MnP-type PdSi in Pnma, (001) surface, 9.1 Å film
functional: PBEsol
average nearest-neighbor distance: 2.416 Å
slab thickness between the outermost nuclei: 7.995 Å
shortest interatomic distance d_min: 2.398 Å

Cd2As3I(001) surface in C2/c, d_slab = 7.8 Å
functional: PBEsol
average nearest-neighbor distance: 2.594 Å
slab thickness between the outermost nuclei: 6.451 Å
shortest interatomic distance d_min: 2.422 Å

SnNiCuAg(100) surface in Pmn21, d_slab = 4.5 Å
functional: PBE
average nearest-neighbor distance: 2.630 Å
slab thickness between the outermost nuclei: 2.817 Å
shortest interatomic distance d_min: 2.617 Å

β-Si3N4 in P63/m, (0001) surface, 4.4 Å film
functional: PBEsol
average nearest-neighbor distance: 1.671 Å
slab thickness between the outermost nuclei: 3.618 Å
shortest interatomic distance d_min: 1.614 Å

Co2Fe(11-20) surface in P-6m2, d_slab = 6.1 Å
functional: PBEsol
average nearest-neighbor distance: 2.373 Å
slab thickness between the outermost nuclei: 5.008 Å
shortest interatomic distance d_min: 2.330 Å

Al2PSb in R3m, (11-20) surface, 8.2 Å film
functional: PBEsol
average nearest-neighbor distance: 2.427 Å
slab thickness between the outermost nuclei: 7.292 Å
shortest interatomic distance d_min: 2.337 Å

NiCoGeSi(110) surface in Pmm2, d_slab = 8.9 Å
functional: r2SCAN
average nearest-neighbor distance: 2.316 Å
shortest interatomic distance d_min: 2.266 Å

niobium phosphide(110) surface in I41md, d_slab = 7.1 Å
functional: r2SCAN
average nearest-neighbor distance: 2.458 Å
slab thickness between the outermost nuclei: 6.042 Å
shortest interatomic distance d_min: 2.380 Å

In2Cu(010) surface in C2/m, d_slab = 3.5 Å
functional: PBE
average nearest-neighbor distance: 2.616 Å
slab thickness between the outermost nuclei: 1.790 Å
shortest interatomic distance d_min: 2.616 Å

NbTaAsP(010) surface in Imm2, d_slab = 10.2 Å
functional: PBEsol
average nearest-neighbor distance: 2.512 Å
slab thickness between the outermost nuclei: 8.824 Å
shortest interatomic distance d_min: 2.458 Å

AuRbBr3(010) surface in C2/m, d_slab = 7.5 Å
functional: PBE
average nearest-neighbor distance: 2.678 Å
slab thickness between the outermost nuclei: 6.779 Å
shortest interatomic distance d_min: 2.446 Å

palladium ditelluride, (10-10) thin film, approximately 10 Å thick, with S on the outermost Te sites
functional: PBEsol
average nearest-neighbor distance: 2.554 Å
vertical distance between the top and bottom atoms: 8.204 Å
nearest-neighbour distance from a substitution site to the rest of the slab: 2.452 Å